DFT results

1. chalcopyrite CuInSe2 [I-42d]: HSE calculated band gap 0.78 eV [experiment: band gap 1.0 eV (chalcopyrite, direct)]
2. 1T-NiTe2 [P-3m1], (0001) surface, no spin: r2SCAN+rVV10 surface energy 0.32 J/m²